Simulation summary

crystal	space group	system	theory	result
Zr4Ni2In5	P2/m	-	r²SCAN	formation enthalpy -0.45 eV per atom
As2Te2Se	R-3m	(0001) face	r²SCAN+rVV10	ionization potential (IP) 4.98 eV